First-principles data

amorphous In-Ga-Zn oxide (In:Ga:Zn = 3:1:2), Zn atom (bonded to 4 O; 3.88 Å from the defect) at an O vacancy (charge 0; the missing O was bonded to 1 In, 1 Ga and 2 Zn; nearest metals In at 1.4 Å, Zn at 1.8 Å, Zn at 2.6 Å, Ga at 3.0 Å and Ga at 3.6 Å) by HSE06 on r²SCAN geometries (remark: such values missed their lab check; a learned potential made the glass) -> quadrupole coupling C_Q of ⁶⁷Zn -14.4 MHz
Sn in place of one Al atom 4.0 Å below the Al-terminated Al3Ti(110) surface by r²SCAN+rVV10 on rescaled rev-vdW-DF2 geometries (remark: the same calculation in rev-vdW-DF2 missed its lab check on pure metals) -> substitution energy (Sn taken from solid α-Sn, Al returned to solid Al) 0.59 eV
the gas-phase dissociative electron attachment e⁻ + TiF(OH)3 → TiF(OH)2⁻ + OH by CCSD(T)//ωB97X-D3(BJ) (remark: not checked against measurements; spin-contaminated) -> thermochemical threshold energy at 0 K 4.18 eV
NiSi (nickel silicide) (Pnma), (201) surface, outer planes as cut: Si/Si/Ni/Si at depths of 0.0/0.3/0.6/0.8 Å, axes: 5.2 × 3.4 × 5.6 Å by rev-vdW-DF2 (remark: not checked against measurements) -> surface energy (at mid-range chemical potentials) 2.15 J/m2, surface energy (Si-poor limit) 2.22 J/m2, surface energy (Si-rich limit) 2.08 J/m2
gaseous SnCl2(NH2), name: amidodichlorotin by ωB97M-V//ωB97X-D3(BJ) -> Sn 5s share of the extra electron's orbital in the relaxed anion 30 %, Sn 5p share of the extra electron's orbital in the relaxed anion 28 %, Cl 3p share of the extra electron's orbital in the relaxed anion 26 %, N 2p share of the extra electron's orbital in the relaxed anion 10 %, root-mean-square radius of the extra electron's orbital in the relaxed anion 2.1 Å
reaction GeCl(OH)⁺(g) → GeCl⁺(g) + OH(g) by ωB97M-V//ωB97X-D3(BJ) (remark: not checked against measurements) -> dissociation energy at 0 K 1.75 eV
gaseous Mo(NtBu)(NH2)2⁻, doublet, anion of: diamido(tert-butylimido)molybdenum by PBE0-D3(BJ)//ωB97X-D3(BJ) -> electronic energy of the quartet relative to the doublet 0.31 eV
Si–N bond cleavage by H3PO4 together with H3O⁺ in the silicon nitride cluster model Si(OH)3-NHSiH3 in aqueous solution, associative mechanism, 3 additional explicit waters, preformed etchant complex at 1 mol/L by r²SCAN-D4/SMD//B3LYP-D4 (remark: this method missed its lab check) -> Gibbs energy of the reactant complex relative to the separated reactants (25 °C) -0.3 kJ/mol, Gibbs energy of the first transition state relative to the separated reactants (Si-O forms, 25 °C) 26.2 kJ/mol, Gibbs energy of the intermediate relative to the separated reactants (adduct, 25 °C) -9.3 kJ/mol, Gibbs energy of the second transition state relative to the separated reactants (Si-N breaks, 25 °C) 6.3 kJ/mol, Gibbs energy of the product complex relative to the separated reactants (25 °C) -57.4 kJ/mol